First-principles data

I2 S2 Zr1, free-standing 2D crystal / PBEsol / ionization potential 6.06 eV